At the harmonic transition-state theory on r²SCAN+rVV10//rev-vdW-DF2 level, the reaction Rh(C2H4)2(acac)* → Rh(C2H4)2* + acac* on Rh(111) precovered with 5.1 C2H5 per nm² (1.57 nm² cell, acac: acetylacetonate) (remark: the same calculation in rev-vdW-DF2 missed its lab check on clean surfaces' barriers; DFT didn't follow the whole path; the slab's lower magnetic state isn't used; may be too fast, as any rise to the separated fragments isn't counted) shows a log10 of the rate constant of the forward reaction in s⁻¹ at 200 °C of -13.3, a log10 of the rate constant of the forward reaction in s⁻¹ at 300 °C of -8.7, a log10 of the rate constant of the forward reaction in s⁻¹ at 400 °C of -5.4 and a log10 of the reactive sticking coefficient at 300 °C, neglecting site blocking by the layer of -20.0.

At the harmonic transition-state theory on r²SCAN+rVV10//rev-vdW-DF2 level, the decomposition of surface-bound BH₃ to surface-bound BH₂ and H on Ru(0001) with 11.8 coadsorbed O atoms per nm² (1.02 nm² surface supercell) (remark: the same calculation in rev-vdW-DF2 missed its lab check on clean surfaces' barriers) shows a log10 of the rate constant of the forward reaction in s⁻¹ at 200 °C of 12.3, a log10 of the rate constant of the forward reaction in s⁻¹ at 300 °C of 12.5, a log10 of the rate constant of the forward reaction in s⁻¹ at 400 °C of 12.6 and a log10 of the reverse rate constant in s⁻¹ at 300 °C, per site at unit coverages of 11.6.

According to harmonic transition-state theory on optB88-vdW//rev-vdW-DF2, adsorbed SiI₃OCH(CH₃)₂ splitting into adsorbed CH₃CH(CH₃)O and SiI₃ on the C54-TiSi₂(131) slab (Si/Ti-terminated, axes a < b < c) (remark: the same calculation in rev-vdW-DF2 missed its lab check on barriers; an adsorbate has partly split; it probably has a faster way to split) has a log10 of the rate constant of the forward reaction in s⁻¹ at 200 °C of 8.1, a log10 of the rate constant of the forward reaction in s⁻¹ at 300 °C of 9.0 and a log10 of the rate constant of the forward reaction in s⁻¹ at 400 °C of 9.7.

According to harmonic transition-state theory on optB88-vdW//rev-vdW-DF2, the reaction Cu(hfac)2* → Cu(CF3C(O)CC(CF3)O)(hfac)* + H* on Al-terminated θ-CuAl2(001) precovered with 10.9 H per nm² (1.83 nm² cell, hfac: hexafluoroacetylacetonate) (remark: the same calculation in rev-vdW-DF2 missed its lab check on clean surfaces' barriers; the surface itself rearranges; the layer rearranges into a higher form than its reference, and a lower one may exist; it may split as it lands; the barrier may be too high, as the path starts above the reactants' lowest state; a lower path, on which other bonds change too, may exist; may be too fast, as any rise to the separated fragments isn't counted; further bonds break past the saddle) has a log10 of the rate constant of the forward reaction in s⁻¹ at 200 °C of -22.7, a log10 of the rate constant of the forward reaction in s⁻¹ at 300 °C of -16.2 and a log10 of the rate constant of the forward reaction in s⁻¹ at 400 °C of -11.7.

According to harmonic transition-state theory on rev-vdW-DF2, the reaction Ir(C2H4)2(acac)* → Ir(CH3C(O)CHC(CH2)O)(C2H4)2* + H* on Ir(100) (acac: acetylacetonate) (remark: this method missed its lab check on barriers; it probably has a faster way to split) has a log10 of the rate constant of the forward reaction in s⁻¹ at 200 °C of 8.0, a log10 of the rate constant of the forward reaction in s⁻¹ at 300 °C of 8.9, a log10 of the rate constant of the forward reaction in s⁻¹ at 400 °C of 9.5 and a log10 of the probability of reaction per surface impingement from the gas at 300 °C of 0.0.

At the harmonic transition-state theory on rev-vdW-DF2 level, Mo((CH₃)₃CN)2(N(CH₃)₂)2* dissociating to Mo((CH₃)₃CN)(N(CH₃)₂)2* + (CH₃)₃CN* on Mo(110) with θ(Zn) = 14.3 nm⁻² (1.75 nm² surface supercell) (remark: this method missed its lab check on clean surfaces' barriers; may be too fast, as any rise to the separated fragments isn't counted) shows a log10 of the rate constant of the forward reaction in s⁻¹ at 200 °C of -10.5, a log10 of the rate constant of the forward reaction in s⁻¹ at 300 °C of -6.7, a log10 of the rate constant of the forward reaction in s⁻¹ at 400 °C of -4.0 and a log10 of the probability of reaction per surface impingement from the gas at 300 °C of -19.3.

At the harmonic transition-state theory on r²SCAN+rVV10//rev-vdW-DF2 level, the reaction Ru(tmm)(CO)3* → Ru(tmm)(CO)2* + CO* on Al-terminated RuAl(100) precovered with 3.1 CH3CH(CH2)CH3 per nm² (1.61 nm² cell, tmm: trimethylenemethane) (remark: the same calculation in rev-vdW-DF2 missed its lab check on clean surfaces' barriers; may be too fast, as any rise to the separated fragments isn't counted) shows a log10 of the rate constant of the forward reaction in s⁻¹ at 200 °C of 8.1, a log10 of the rate constant of the forward reaction in s⁻¹ at 300 °C of 8.7 and a log10 of the rate constant of the forward reaction in s⁻¹ at 400 °C of 9.1.